[r2SCAN+rVV10] Li2PbThTe4 [P2/m]: Te 5s electron count per atom (filled states) = 1.7, mean energy of the filled tellurium 5s states measured from the valence band edge = -10.53 eV, Te 5p electron count per atom (filled states) = 4.6, mean energy of the filled tellurium 5p states measured from the valence band edge = -2.02 eV
[r2SCAN+rVV10] Tl2Cu2MnTe4 [C2/m]: Tl 6s electron count per atom (filled states) = 1.9, barycentre of the filled part of the Tl 6s band referenced to the Fermi energy = -5.16 eV, Tl 6p electron count per atom (filled states) = 1.2, Cu 3d electron count per atom (filled states) = 9.8, barycentre of the filled part of the Cu 3d band referenced to the Fermi energy = -2.64 eV, Mn 3d electron count per atom (filled states) = 5.4
[r2SCAN] La3Pd6Zn2 [Im-3m]: La 5d electron count per atom (filled states) = 2.2, barycentre of the filled part of the La 5d band referenced to the Fermi energy = -2.43 eV, La 4f electron count per atom (filled states) = 0.2, barycentre of the filled part of the La 4f band referenced to the Fermi energy = -2.54 eV, Pd 4d electron count per atom (filled states) = 9.3, barycentre of the filled part of the Pd 4d band referenced to the Fermi energy = -3.16 eV
[r2SCAN] Zr3PdZn8 [R3m]: Zr 4d electron count per atom (filled states) = 3.6, barycentre of the filled part of the Zr 4d band referenced to the Fermi energy = -1.84 eV, Pd 4d electron count per atom (filled states) = 9.4, barycentre of the filled part of the Pd 4d band referenced to the Fermi energy = -3.35 eV, Zn 3d electron count per atom (filled states) = 9.9, barycentre of the filled part of the Zn 3d band referenced to the Fermi energy = -7.63 eV